Calculated properties

Within r2SCAN+rVV10, MgAu2S2 (P-1, #2) is found to have a volume of 21.5 Å³/atom.
Within r²SCAN, MnAl2Sn (P-1, #2) is found to have a volume of 19.6 Å³/atom.